{"formula": "a free-standing (101) film of 6 cation layers cut from rutile (P42/mnm) TiO2", "case": "in-plane lattice relaxed, with areas as cut, bare", "xc": "LDA on r2SCAN+rVV10 geometries", "remark": "not checked against measurements", "surface energy (mean of both faces) [J/m2]": 1.36, "magnitude of the difference between its faces' vacuum levels [eV]": 0.00}
{"formula": "rutile-type TiO2 with 1 Ba and 2 Ta substituted on the Ti sublattice per 16-formula-unit cell", "case": "lowest-energy configuration found, zero stress, space group P1", "xc": "DD-PBE0 on r2SCAN+rVV10 geometries", "remark": "not checked against measurements; the rutile cell is partly reconstructed; the rutile cell can't hold a distortion that may lower it", "computed band gap [eV]": 3.34}
{"formula": "H abstraction from HCOOH* to give COOH* and H* on Ru(0001) bearing 1.3 PhEt per nm²", "case": "1.59 nm² cell, PhEt: ethylbenzene", "xc": "RPBE//rev-vdW-DF2", "remark": "not checked against measurements", "reaction energy (each species adsorbed separately) [eV]": -0.80}
{"formula": "reaction Ti(N(CH3)2)4* → Ti(CH3NCH2)(N(CH3)2)3* + H* on Si-terminated C54-TiSi2(111) precovered with 17.6 Ti per nm²", "case": "A = 1.82 nm²", "xc": "harmonic transition-state theory on RPBE//rev-vdW-DF2", "remark": "the barrier may be too high, as the path starts above the reactants' lowest state; the program warned about an electronic state; may be too fast, as any rise to the separated fragments isn't counted", "log10 of the reaction probability per collision from the gas (300 °C)": -11.3}
{"formula": "V_O + F near the interface of a-Al2O3 on a-InGaZn4O7", "case": "z = 0.1 Å into amorphous Al2O3, with z = 0 at interface 1", "xc": "r2SCAN", "remark": "one site in one model; shallow levels aren't counted", "stable charge across the gap of amorphous InGaZn4O7 [e]": 1}
{"formula": "zinc selenide (ZnSe)", "case": "W in an interstitial position", "xc": "G0W0@r2SCAN + r2SCAN relaxation energies", "remark": "a lower state may be missing; spin-orbit coupling matters here, and is left out; less sure for a partly filled d or f shell; the host's gap may be too narrow; not converged with the cell's size; not checked against measurements", "transition level above valence band (+1/0) [eV]": 2.45}
{"formula": "thermal Rh ALD on Rh(111) (Rh(acac)3 + (CH3)2NNH2)", "case": "doses: 10 Pa for 2 s then 100 Pa for 10 s, with 5 s purges, acac: acetylacetonate", "xc": "a mean-field microkinetic model on r2SCAN+rVV10//rev-vdW-DF2 (worse than guessing on published processes)", "remark": "this model missed its lab check; the model has no sink for the precursor's carbon, so any that stays limits growth; the slab's lower magnetic state isn't used; no growth of Rh, with solid C favoured; that may be false, as this functional puts deposition too far uphill; not yet steady", "net Rh growth per cycle (100 °C) [atoms/nm²]": 0.00}
{"formula": "the aqueous cleavage of the Ga-O bond of Ga(OH)F(H2O)-OGa(OH)2(H2O) (a cluster model of Ga2O3) by HF", "case": "3 further explicit waters, etchant at 1 mol/L, a path on which the metal first binds the new group", "xc": "LC-ωPBE-D3(BJ)/SMD//B3LYP-D4", "remark": "this method missed its lab check; the metal has fewer neighbors than in many solids, so may react far more easily than its film; the metal may hold too few waters; ωB97M-V's barriers on metals are below measured ones; forms with a further bridge, which can be much lower, were left out", "Gibbs energy barrier at 25 °C (largest rise from the reactants or any minimum reached first) [kJ/mol]": 37.8, "log10 of the Eyring rate per bond in s⁻¹ (25 °C, 1 mol/L of etchant)": 6.2}
{"formula": "the gas-phase reaction Li(OiPr) → Li + OiPr", "xc": "PBE0-D3(BJ)", "Li-O distance to the leaving ligand in the reactant [Å]": 1.584, "total Wiberg-Mayer bond order to the leaving ligand": 0.26, "relaxed force constant of the bond that breaks [N/m]": 258, "Bader charge on the leaving ligand in the reactant [e]": -0.91, "electronic dissociation energy to unrelaxed fragments [kJ/mol]": 365}
{"formula": "pair of neutral Rb and Tc atoms in vacuum", "case": "energetically most favorable electronic state identified", "xc": "scalar-relativistic r2SCAN", "highest occupied orbital energy (0.3 Å apart) [eV]": -4.49, "highest occupied orbital energy (0.4 Å apart) [eV]": -1.18, "highest occupied orbital energy (0.45 Å apart) [eV]": -5.60, "highest occupied orbital energy (0.5 Å apart) [eV]": -6.32, "highest occupied orbital energy (0.6 Å apart) [eV]": -5.87, "highest occupied orbital energy (0.7 Å apart) [eV]": -6.08}
{"formula": "pair of neutral As and In atoms in vacuum", "case": "lowest electronic state found, relative to the separated-atom limit", "xc": "scalar-relativistic ωB97M-V", "remark": "not checked against measurements", "interaction energy (2.2 Å apart) [eV]": -0.878, "interaction energy (2.4 Å apart) [eV]": -1.439}
{"formula": "clean GaN(0001) with N adatoms, strained by +1.5% in its plane", "case": "reaction 2 N (adatoms) → N2(g) (desorption of a group V dimer) at two adatoms in neighbouring hollows (bare N and bare N), not counting the cost of moving one adatom there from the 2×2 pattern, 1.08 nm² cell", "xc": "HSE06-D3(BJ)//r2SCAN+rVV10", "remark": "not checked against measurements; a spin crossing wasn't calculated; its electronic state is in doubt", "activation barrier [eV]": 3.23}
{"formula": "reaction AlH2(Cp)* → AlH2* + (Cp)* on Al-terminated RuAl(100)", "xc": "rev-vdW-DF2", "remark": "this method puts whole depositions too far uphill", "reaction energy (each species adsorbed separately) [eV]": 0.15}
{"formula": "gas-phase dissociation YCl2(OMe) → YCl(OMe) + Cl", "xc": "ωB97M-V//ωB97X-D3(BJ)", "remark": "not checked against measurements", "bond dissociation energy at 0 K [eV]": 5.37}
{"formula": "gaseous CF2ClCF2Cl", "case": "name: 1,2-dichlorotetrafluoroethane", "xc": "binary-encounter-Bethe (BEB) theory on Hartree-Fock orbitals with an ωB97M-V threshold", "remark": "not checked against measurements", "electron energy at the peak of the ionization cross section [eV]": 100}
{"formula": "fourth transition state in the aqueous cleavage of the Si-O bond of Si(OH)2F-OSiH3 (a cluster model of SiO2) by water (helped by NH4⁺)", "case": "3 further explicit waters, etchant at 1 mol/L, associative path; at this point: Si-O breaks", "xc": "B3LYP-D4/C-PCM", "Si-O distance (bond to the leaving group) [Å]": 2.188, "magnitude of the imaginary frequency [cm-1]": 111}
{"formula": "TiN(111), with a full layer of O in the places of the next N, and H on one O in three", "case": "reaction butanal → C4H7O* + H* (by C-H scission), 0.93 nm² cell, gas at 10 Pa", "xc": "transition-state theory on r2SCAN+rVV10", "remark": "this method missed its lab check on sticking probabilities; a by-product's leaving isn't counted; a lower path may exist; the product can fall back, so it assumes a further step that takes 1 s; with estimated vibrations", "log10 of the net rate per site in s⁻¹, ignoring competing reactions (150 °C)": -41.8, "log10 of the net rate per site in s⁻¹, ignoring competing reactions (250 °C)": -36.7, "log10 of the net rate per site in s⁻¹, ignoring competing reactions (350 °C)": -33.2, "log10 of the net rate per site in s⁻¹, ignoring competing reactions (450 °C)": -30.7}
{"formula": "pair of neutral Cd and Sb atoms in vacuum", "case": "lowest state identified, atoms colliding head-on, vs. initial relative kinetic energy", "xc": "scalar-relativistic Hartree-Fock", "remark": "not checked against measurements", "distance of closest approach (at 1000 eV) [Å]": 0.727, "distance of closest approach (at 3000 eV) [Å]": 0.525}
{"formula": "amorphous In-Ga-Zn oxide (In:Ga:Zn = 3:2:1)", "case": "Zn atom (neighbours O at 1.92, 2.00, 2.01 and 2.05 Å; nearest metal Ga at 2.99 Å; 2.05 Å from the defect) at an O vacancy holding one H (charge 0; as H on metal; the missing O was bonded to 1 Ga and 3 Zn; nearest metals Zn at 1.7 Å, Ga at 1.8 Å, Zn at 2.0 Å, In at 3.2 Å and Ga at 3.5 Å)", "xc": "r2SCAN", "remark": "not checked against measurements; a learned potential made the glass; the isotropic part lacks core polarization; this form is never the stable one in HSE06", "isotropic ⁶⁷Zn hyperfine coupling [MHz]": -9.5, "principal ⁶⁷Zn hyperfine value (smallest in size) [MHz]": -8.6, "principal ⁶⁷Zn hyperfine value (middle in size) [MHz]": -9.0, "principal ⁶⁷Zn hyperfine value (largest in size) [MHz]": -10.9}
{"formula": "amorphous mixed oxide of indium, gallium and zinc in the atomic proportions 5:1:6", "case": "O atom (neighbours Zn at 2.06 Å (which has 4 O), In at 2.09 Å (4 O), In at 2.12 Å (5 O); 2.04 Å from the defect) at an O vacancy (charge +2; the missing O was bonded to 4 In; nearest metals In at 1.8 Å, In at 2.2 Å, In at 2.2 Å, In at 2.8 Å and In at 3.6 Å)", "xc": "r2SCAN", "remark": "not checked against measurements; a learned potential made the glass; includes a lasting rearrangement of the glass; without the cell's charged background, about 0.2 eV higher per unit of positive charge; with the core hole its sign may differ", "initial-state O 1s binding-energy shift (relative to its element's mean in the defect-free film) [eV]": 0.51, "initial-state O 1s binding-energy shift (relative to the same atom without the defect) [eV]": 1.17}
{"formula": "In-Zn-O in the amorphous phase (In:Zn at. ratio 5:1)", "case": "In atom (with a share of the trapped electrons; neighbours O at 2.16, 2.18, 2.18, 2.27 and 2.30 Å; nearest metal In at 3.08 Å; 2.84 Å from the defect) at interstitial H (charge -1; as a hydroxyl; nearest metals In at 2.7 Å, In at 2.8 Å, In at 2.8 Å, In at 2.8 Å and In at 2.9 Å)", "xc": "r2SCAN ΔSCF", "remark": "not checked against measurements; a learned potential made the glass; metals trap two of the electrons, and in HSE06 such forms are almost never as stable as charge +1; includes a lasting rearrangement of the glass; without the cell's charged background, about 0.2 eV higher per unit of positive charge", "core-level In 3d binding-energy shift (relative to its element's mean in the defect-free film) [eV]": -0.08}
{"formula": "one Fe atom on free-standing monolayer h-BN with a divacancy", "xc": "HSE06+rVV10 on r2SCAN+rVV10 geometries", "remark": "the same calculation in r2SCAN+rVV10 missed its lab check", "binding energy (at its deepest site, against the free atom, positive if bound) [eV]": 7.32, "energy relative to the free atom (at the transition state for passing through) [eV]": -7.18, "energy relative to an adatom on the pristine sheet (at its deepest site) [eV]": -7.33, "energy relative to an adatom on the pristine sheet (at the transition state for passing through) [eV]": -7.18}
{"formula": "freestanding ZrO2 membrane with (011) faces and 8 cation layers, derived from the polar oIII polymorph (Pca2_1)", "case": "top and bottom surfaces each with 5 adsorbed H2O per 38 Å² cell, polar direction c", "xc": "one-shot HSE06 on r2SCAN+rVV10 orbitals and geometries", "remark": "the same calculation in r2SCAN+rVV10 missed its lab check; includes the effect of the field from its faces' net charge; rough, as the bare film leaves this phase", "energy change from the bare film (per H2O taken up, negative if favorable) [eV]": -0.759}
{"formula": "Si0.5Ge0.5(100)-(2×1), with one H on each dimer atom", "case": "reaction Ge-H* + Si2H6 → Ge-SiH2(SiH3)* + H2, 1.22 nm² cell, gas at 10 Pa", "xc": "transition-state theory on ωB97M-V//r2SCAN+rVV10", "remark": "r2SCAN+rVV10 missed its lab check on sticking probabilities; one random arrangement of the alloy", "log10 of the rate constant of the reaction from the adsorbed state in s⁻¹ (250 °C)": -9.6}
{"formula": "monoclinic hafnium oxide", "case": "substitutional Sn on the Hf site, charge -1, spin 1/2, about C1 symmetry, nucleus: O with 2 Hf at 2.02 to 2.10 Å and 1 Sn at 2.09 Å, 2.09 Å from the atom with the most spin", "xc": "HSE06", "remark": "this charge is never the stable one", "isotropic ¹⁷O hyperfine coupling a [MHz]": -77.3, "axial ¹⁷O hyperfine coupling b (A∥ = a + 2b) [MHz]": -10.1, "quadrupole coupling eQVzz/h of ¹⁷O [MHz]": -2.69, "field-gradient asymmetry η": 0.50, "net spin on the atom (in its Voronoi cell) [electrons]": 0.068, "net s spin on the atom (in its PAW sphere) [electrons]": 0.009}
{"formula": "α-cristobalite SiO2(101) surface with 4.9 single silanol groups per nm²", "case": "C atom (bonded to H, 2 C and La; one of 12 alike) of intact adsorbed La(iPrCp)3, areal coverage of 0.61 per square nanometer", "xc": "PBEsol ΔSCF on r2SCAN+rVV10 geometries", "remark": "not checked against measurements; less sure, as electrons probably drifted into a level that the hole pulls down", "core-level C 1s binding-energy shift (relative to C bonded to H, 2 C and La in gaseous La(iPrCp)3, 1.41, 1.42 and 2.85 Å from its heavy neighbours) [eV]": -0.49}
{"formula": "zinc-blende silicon carbide", "case": "substitutional Gd on the Si site, Δμi = 0 for all elements, relative to the elemental phases", "xc": "HSE06", "remark": "the guest's 4f shell is frozen; not checked against measurements", "formation energy with Fermi level in mid gap [eV]": 4.97, "most stable charge with Fermi level in mid gap [e]": -1, "formation energy with Fermi level at valence band top (charge +1) [eV]": 4.72, "formation energy with Fermi level at valence band top (charge 0) [eV]": 5.08, "formation energy with Fermi level at valence band top (charge -1) [eV]": 6.09}
{"formula": "gas-phase dissociative ionization e⁻ + Ti(NEt2) → Ti⁺ + NEt2 + 2 e⁻", "xc": "ωB97M-V//ωB97X-D3(BJ)", "remark": "not checked against measurements; unsure, as CCSD(T) disagrees; a ground state's spin is unsure", "thermochemical threshold energy at 0 K [eV]": 9.26}
{"formula": "α-alumina", "case": "substitutional C on the Al site neighboring substitutional C on the Al site, charge -2, atom: O with 3 Al at 1.74 to 1.82 Å, 2.0 Å from the defect", "xc": "r2SCAN", "remark": "leaves out electrons in basins with no nucleus", "Bader charge of O (ground state) [e]": -1.64, "change in the Bader charge of O (from the perfect crystal) [e]": 0.03}
{"formula": "homoepitaxial Al cluster of 4 atoms on Al(111)", "case": "non-reacted adsorption configuration", "xc": "PBEsol", "remark": "the same calculation in r2SCAN+rVV10 missed its lab check", "energy of the heaped or upright form less the flat-lying form [eV]": 0.54}
{"formula": "organosilicate glass (SiCOH) with CH2 as a quarter of its bridges (modelled as Si32C16O48H32)", "case": "one Cl2 molecule", "xc": "transition-state theory on r2SCAN on r2SCAN+rVV10 geometries", "remark": "not checked against measurements; the glass is a bond-switching model; for the intact gas, which may also react with the glass; may be too low, as a cell with no path isn't counted; uncertain by an order of magnitude or more; a real film may be far more permeable; in some cells one of the path's saddles is unconfirmed, so the barrier may be too low", "log10 of the permeability in mol/(m s Pa) (dilute gas, 200 °C, median over 2 cells)": -46.1, "log10 of the permeability in mol/(m s Pa) (dilute gas, 400 °C, median over 2 cells)": -37.1}
{"formula": "amorphous Si3N4 film surface with NH2 and NH site densities of 4.3 and 4.3 nm⁻², respectively", "case": "reaction Ru(chd)(CO)3 → RuC9H8O3(NH2)* (in which the surface's Si-N bond parts, with what it took from the surface in brackets; Ru(chd)(CO)3 = tricarbonyl(1,3-cyclohexadiene)ruthenium) at a full inhibitor layer of butanal (bound by butanal → C4H8O*; 0.9 per nm²), supercell area of 1.16 nm²", "xc": "r2SCAN+rVV10", "remark": "one patch of a glass that a learned potential made; the slab has a lower form", "reacting O-Si distance at the transition state [Å]": 1.75, "reacting C-N distance at the transition state [Å]": 1.31, "reacting Si-N distance at the transition state [Å]": 2.30}